Computed values

Q: What does r2SCAN+rVV10 give for Pt(Fe) in Fe1 Li1 P1 in P4/nmm, #129 (1 in 8)?
A: The D(E) averaged from about 0.4 eV below to about 0.4 eV above EF is 0.361 states/eV per atom.

Q: What does LDA give for In(Mo) (site 2 of 3) in Mo3 Te8 Zr1 in Pm, #6 (1 in 6)?
A: The D(E) averaged from about 0.4 eV below to about 0.4 eV above EF is 0.620 states/eV per atom.

Q: What does vdW-DF give for C1 Si5 in P3m1, #156?
A: The D(E) averaged from about 0.4 eV below to about 0.4 eV above EF is 0.078 states/eV per atom.

Q: What does r2SCAN give for As(Ge) (next to 3 Hf and 1 Sn) in Ge2 Hf1 Sn1 in R3m, #160 (25% As)?
A: The D(E) averaged from about 0.4 eV below to about 0.4 eV above EF is 0.348 states/eV per atom.